Computed values

clean MgO(100), surface Mg atom (bonded to 5 O, and to N of the adsorbate; level with the adsorbate-free surface's top heavy atom) beside intact adsorbed aniline, coverage 0.71 per nm² | PBEsol ΔSCF on r²SCAN+rVV10 geometries | Mg 2p3/2 binding energy shift relative to the substrate peak: 0.41 eV